We ran rev-vdW-DF2 on SiClCH2CHCH2* on Si-terminated NiSi2(111) (remark: this method missed its lab check) and found that its formation energy ΔE_f with respect to gaseous CH4, SiH4, HCl and H2 is 0.87 eV.
We ran transition-state theory with Eckart tunneling on r2SCAN-D4//ωB97X-D3(BJ) on the homogeneous gas reaction in which Ni(PF3)3 oxidatively adds HI to afford NiHI(PF3)3 (remark: the same calculation in ωB97M-V missed its lab check on rates; in ωB97M-V at 300 °C it's limited by collisions, so only an upper bound; overstated, as the saddle lies below the reactants; may be far slower at low pressure) and found that its log₁₀ of the rate coefficient in cm³ molecule⁻¹ s⁻¹ at 100 °C in the high-pressure limit is -9.6, its log₁₀ of the rate coefficient in cm³ molecule⁻¹ s⁻¹ at 200 °C in the high-pressure limit is -9.6, its log₁₀ of the rate coefficient in cm³ molecule⁻¹ s⁻¹ at 300 °C in the high-pressure limit is -9.5 and its log₁₀ of the rate coefficient in cm³ molecule⁻¹ s⁻¹ at 400 °C in the high-pressure limit is -9.5.
When the gas-phase dissociation YCl2(NEtMe)⁺ (rearranged) → YCl(NEtMe)⁺ (rearranged) + Cl is calculated with ωB97M-V//ωB97X-D3(BJ) (remark: not checked against measurements), the E_diss at 0 K is 3.25 eV.
We ran LDA on Sr-deficient perovskite SrTiO3 with 1 Sr-site vacancy and 1 Sr-site Ti per 4 f.u. (lowest-energy configuration found, zero stress, space group P1, pseudocubic axes a ≤ b ≤ c, single-domain response at 0 K and constant strain) (remark: the same calculation in r2SCAN+rVV10 missed its lab check; omits the quantum motion that keeps real SrTiO3 non-polar) and found that its average static dielectric constant is 27.1, its static dielectric constant along a is 29.0, its static dielectric tensor component ε_bb is 35.3 and its static dielectric constant along c is 17.1.
We ran transition-state theory on rev-vdW-DF2//r2SCAN+rVV10 on the reaction [C2H3O2]* + MoO2Cl2 → Cl* + [C2H3O2]MoO2Cl* at a full inhibitor layer of acetic acid (bound by AcOH → C2H3O2* + ½ H2; 7.4 per nm²), less one molecule per cell, on pristine W(110) (A = 1.48 nm², P = 10 Pa) (remark: not checked against measurements; from a constrained structure, not a true saddle; the product can fall back, so it assumes a further step that takes 1 s; with estimated vibrations) and found that its log₁₀ of the net reaction rate per surface site (s⁻¹) at 250 °C, side reactions ignored is -14.4, its log₁₀ of the net reaction rate per surface site (s⁻¹) at 400 °C, side reactions ignored is -14.4 and its log₁₀ of the net reaction rate per surface site (s⁻¹) at 550 °C, side reactions ignored is -14.3.
We ran r2SCAN+rVV10//rev-vdW-DF2 on the Ni–I bond cleavage NiI* → Ni* + I* on the Ni/Si-terminated (111) face of NiSi (remark: this method puts whole depositions too far uphill) and found that its reaction energy with each species adsorbed separately is 0.12 eV.
We ran r²SCAN on an O atom (bonded to 2 Ga and 1 Zn; 3.25 Å from the defect) at an O vacancy (charge 0; the missing O was bonded to 2 In and 1 Zn; nearest metals In at 1.8 Å, In at 1.8 Å, Zn at 2.9 Å, Zn at 3.4 Å and Ga at 3.6 Å) in amorphous InGaZnO4 (remark: not checked against measurements; a learned potential made the glass; with the core hole its sign may differ) and found that its initial-state O 1s binding energy relative to the average for oxygen in the defect-free film is 0.57 eV and its O 1s binding energy shift without final-state effects, relative to the same atom in the absence of the defect is -0.05 eV.
When polar orthorhombic (Pca21) Hf0.5Zr0.5O2 (stress-free, one quasi-random Hf16Zr16O64 cell, lowest unconstrained path found for polarization reversal in 32 formula units) is calculated with GGA-PBEsol (remark: not checked against measurements), the barrier height for polarization switching is 56.3 meV per formula unit.
We ran G0W0 from r2SCAN + r2SCAN relaxation energies on interstitial Cl in α-AlF3 in R-3c (remark: a lower state may be missing; the host's gap may be too narrow; the guest may have taken a host atom's site; not converged with the cell's size; not checked against measurements) and found that its ε(0/-1) − E_v is 6.94 eV.
We ran RPBE//rev-vdW-DF2 on Al(CH3)3/NiAl(110) (Al/Ni termination, acac precoverage 1.2 × 10¹⁴ cm⁻²) (1.64 nm² cell, acac: acetylacetonate) (remark: the same calculation in rev-vdW-DF2 missed its lab check on clean surfaces) and found that its surface binding energy of the adsorbate, E_b (negative if bound) is 0.20 eV.
We ran HSE06 (partly with r2SCAN force constants) + T-matrix and Boltzmann transport on Si on Ga's site in beta-Ga2O3 in C2/m (tetrahedral Ga site, charge +1, no free-carrier scattering, 1e20 defects/cm³) (remark: the same calculation in r2SCAN missed its lab check on dopants that give free carriers) and found that its average phonon-defect scattering rate at 1.5 THz due to the mass difference only is 0.13 ns⁻¹, its average phonon-defect scattering rate at 2 THz due to the mass difference only is 0.49 ns⁻¹, its average phonon-defect scattering rate at 3 THz due to the mass difference only is 2.1 ns⁻¹, its average phonon-defect scattering rate at 4 THz due to the mass difference only is 9.9 ns⁻¹ and its average phonon-defect scattering rate at 6 THz due to the mass difference only is 36 ns⁻¹.
We ran HSE06 ΔSCF on r2SCAN+rVV10 geometries on a C atom (bonded to O and 2 C; one of 2 alike) of intact adsorbed hexafluoroacetylacetone (enol) on fluorinated (-111) surface of monoclinic HfO2 with 18.3 F atoms per nm² (adsorbate coverage of 0.76 per nm²) (remark: its lab check passed, but had no case like this; the surface is metastable, as it has a lower form; a bond of the surface opens) and found that its C 1s core ionization energy (relative to the vacuum level of the surface with no adsorbate, calibrated using one experimental peak) is 294.64 eV.
We ran DD-r2SCAN on Sc on C's site in C in Fd-3m (in its lowest form at each charge) and found that its ε(0/-1) − E_v is 2.19 eV, its rate of change with pressure of E_T − E_V for the (0/-1) level is 5 meV/GPa and its pressure coefficient of E_C − ε(0/-1) is 1 meV/GPa.
We ran PBE0-D3(BJ)/SMD//B3LYP-D4 on the process SiH2F2 + H2O → SiHF2(OH) + H2 in the aqueous phase (1 M undissociated species in pure water, implicit solvent only) (remark: checked against only a few measurements) and found that its Gibbs free energy of reaction at 25 °C is -89.7 kJ mol⁻¹.
We ran r²SCAN on wurtzite-type GaN with zinc substituted on 8.33% and zirconium on 8.33% of the cation sites (fully relaxed, single Ga40Zn4Zr4N48 SQS, single domain) (remark: the same calculation in r2SCAN+rVV10 missed its lab check) and found that its piezoelectric charge constant d33 is 4.7 pm/V, its piezoelectric charge constant d31 is -2.1 pm/V, its piezoelectric charge constant d15 is -3.2 pm/V and its clamped-film piezoelectric coefficient d33,f along c is 3.40 pm/V.
We ran rev-vdW-DF2 + harmonic transition-state theory on O in-diffusion at Co/Si-terminated CoSi(100) (1.3 × 10¹⁴ O atoms/cm², migration from the most favorable site no deeper than 2.15 Å to the most favorable one 2.15–4.3 Å deep) (remark: not checked against measurements; a lower route may have been missed) and found that its log₁₀(k/s⁻¹) at 200 °C is -2.1, its log₁₀(k/s⁻¹) at 300 °C is 0.6 and its log₁₀(k/s⁻¹) at 400 °C is 2.5.